Calculated properties

Formula; Case; Theory; Summed spin population Σρ(Ge) [electrons]; Summed spin population Σρ(O) [electrons]
tetragonal germania; oxygen divacancy, spin-1/2 defect with charge +1, near-C_2h configuration; HSE; 0.60; 0.40